PBEsol run on Au6Ag in P4/mmm, zinc on the silver site (ZnAg), site fraction 1/4 (remark: doubtful) finished: ΔE_sub = -0.40 eV
r2SCAN+SOC run on YNb2Pd9 in P4/mmm, tantalum on the niobium site (TaNb), site fraction 1/8 (remark: doubtful: it includes the strain energy of another functional's geometry) finished: ΔE_sub = -0.16 eV
r2SCAN+rVV10 run on MgPb2S2Se(11-20) slab in P3m1, 10.1 Å slab finished: ionisation energy = 4.80 eV
r2SCAN run on D019 Ti3Sn(10-11) slab in P63/mmc, 6.9 Å slab finished: theoretical energy band gap = 0.00 eV
GW (G₀W₀@r2SCAN) run on LiSr3NbO6 in R-3c finished: theoretical largest energy gap near the Fermi level = 5.186 eV, theoretical E_gap (HOMO-LUMO) = 5.186 eV
r2SCAN run on ordered BeHg0.5Zn1.5S3(100) slab in C2, 16.7 Å slab finished: ionisation energy = 6.20 eV
r2SCAN run on HfNb11 in C2/m, neutral hafnium-on-niobium antisite defect (HfNb) (site 2 of 5), 36-atom cell, Nb-rich growth conditions finished: energy of formation = -0.05 eV
r2SCAN+D3(BJ) run on RaGa2Br6 in R3, two-dimensional structure, 2 ML finished: cleavage energy = 0.15 J m⁻²